{"formula": "AuAgCs2I3Cl3", "sg": "Amm2, orthorhombic", "case": "Amm2 atomic arrangement with 67% mixed pairs", "xc": "PBE", "configurational energy (Fmm2 ordering taken as zero) [meV per atom]": -5.358}
{"formula": "Mg2Na4SeS3", "sg": "Pmm2, orthorhombic", "xc": "SevenNet-l3i5 (machine-learned potential)", "configurational energy (Fmm2 ordering taken as zero) [meV per atom]": 1.627}
{"formula": "Ga2Al2SbPAs2", "sg": "C2", "xc": "TPSS", "remark": "doubtful: it includes the strain energy of another functional's geometry", "configurational energy (Fmm2 ordering taken as zero) [meV per atom]": 8.741}
{"formula": "tantalum titanium zinc silicide (TaTi3Zn2Si2)", "sg": "Cmcm, orthorhombic", "xc": "optB88-vdW", "remark": "doubtful: it includes the strain energy of another functional's geometry", "configurational energy (Fmm2 ordering taken as zero) [meV per atom]": -23.05}
{"formula": "Na3PS2Se2", "sg": "Cc, monoclinic", "case": "P1 atomic arrangement", "xc": "MACE-MPA-0 (machine-learned potential)", "remark": "doubtful: the cells may differ in a second way, such as a distortion that only some of them made, so their differences needn't come from the stated change", "configurational energy (Fmm2 ordering taken as zero) [meV per atom]": -2.998}
{"formula": "Nb4CN3", "sg": "Pmm2", "xc": "MACE-MPA-0 (machine-learned potential)", "configurational energy (Fmm2 ordering taken as zero) [meV per atom]": -5.512}
{"formula": "Li3PS2Se2", "sg": "P-42m, tetragonal", "case": "Cmm2 atomic arrangement with 57% mixed pairs", "xc": "PET-OMAD-S (machine-learned potential)", "remark": "doubtful: the cells may differ in a second way, such as a distortion that only some of them made, so their differences needn't come from the stated change", "configurational energy (Fmm2 ordering taken as zero) [meV per atom]": -1.810}
{"formula": "Al2Ga2Sb3As", "sg": "C2, monoclinic", "xc": "LDA", "remark": "doubtful: it includes the strain energy of another functional's geometry", "configurational energy (Fmm2 ordering taken as zero) [meV per atom]": -0.726}